First-principles data

## gas-phase reaction Ta((CH3)3CN)(N(CH3)2)3 → Ta(CH3C(CH3)N)(N(CH3)2)3 + CH3
ωB97M-V//PBE0-D3(BJ) results
remark: not checked against measurements
enthalpy of reaction at 298 K: 309.2 kJ mol⁻¹

## gas-phase reaction MoOF4 + SiH(NH2)3 → MoH(O)F3 + SiF(NH2)3, second reactant: a molecular model of a hydride on nitride; surface modeled: silicon nitride
r2SCAN-D4//ωB97X-D3(BJ) results
remark: not checked against measurements
ΔH_rxn at 298 K: -40.0 kJ mol⁻¹